First-principles data

| compound | space group | functional | formation energy per atom [eV/atom] |
|---|---|---|---|
| rhombohedral Hf₂Ti₃Pt | R3̄m | DFT-PBEsol | -0.46 |